First-principles data

Y5Mg13Cu5 [Cmcm] | r2SCAN meta-GGA | 4d orbital population per Y atom (occupied states) 2.5 | DOS-weighted average of E − E_F over occupied Y 4d states -1.57 eV | 3d orbital population per Cu atom (occupied states) 9.8 | DOS-weighted average of E − E_F over occupied Cu 3d states -3.21 eV
CsCo2P6O18 [C2/m] | r2SCAN+U | 5p orbital population per Cs atom (occupied states) 6.0 | DOS-weighted average of E − E_F over occupied Cs 5p states -7.01 eV | 3d orbital population per Co atom (occupied states) 6.9 | DOS-weighted average of E − E_F over occupied Co 3d states -4.04 eV | 3p orbital population per P atom (occupied states) 1.0 | DOS-weighted average of E − E_F over occupied P 3p states -6.61 eV